Computed values

According to r²SCAN, fcc nickel(111) (4.1-Å-thick slab) has an electron work function of 5.00 eV. When it is measured, the work function is 5.2 eV ((111) face).
At the r²SCAN level, a two-dimensional structure of trigonal zirconium ditelluride (space group P3̄m1) (layer count 1) shows an electron work function of 4.94 eV.
At the PBE level, bcc iron(110) (5.9-Å-thick slab) shows an electron work function of 4.88 eV. Measurements on it find a work function of 5 eV (single crystal, (110) face).
According to r²SCAN, monoclinic Ni₃Sn₄(001) (space group C2/m) (15.0-Å-thick slab) has an electron work function of 4.37 eV.
According to PBEsol, orthorhombic PdNiGe₂(010) (space group Pmc2₁) (12.0-Å-thick slab) has an electron work function of 4.36 eV.
At the LDA level, cubic PdAu(110) (space group Pm3̄m) (11.4-Å-thick slab) shows an electron work function of 5.55 eV.
According to PBE, the (10-10) surface of LiAuSn (space group P63/mmc) (16.4 Å film) has an electron work function of 4.57 eV.
According to r2SCAN+rVV10, the (10-10) surface of TiNi2Al3 (space group P-3m1) (7.2 Å film) has an electron work function of 4.32 eV.
At the r²SCAN level, the (10-11) surface of W6Cr7 (space group R-3m) (8.2 Å film) (remark: doubtful) shows an electron work function of 4.47 eV.
According to LDA, a two-dimensional structure of monoclinic ordered Zr₀.₅Ti₀.₅Te₂ (space group P2/m) (layer count 3) has an electron work function of 5.13 eV.
At the LDA level, orthorhombic Ta₃CN₂(010) (space group Amm2) (4.6-Å-thick slab) shows an electron work function of 4.37 eV.
At the PBEsol level, orthorhombic TiTaSi₂(100) (space group Immm) (7.1-Å-thick slab) shows an electron work function of 4.25 eV.